Au on Si's site next to N on Si's site in diamond cubic Si (space group Fd-3m) (charge 0, spin 1, about C3v symmetry, nucleus: Si with 3 Si at 2.34 Å and 1 Au at 2.41 Å, 2.41 Å from the atom with the most spin, mean of 3 alike) was studied in r2SCAN on HSE06 geometries (remark: the ground state is unsure; the isotropic part lacks core polarization), where its isotropic HFCC of ²⁹Si equals -51.2 MHz and its axial spin-dipolar term b of the ²⁹Si A-tensor (A∥ = a_iso + 2b) equals -14.5 MHz.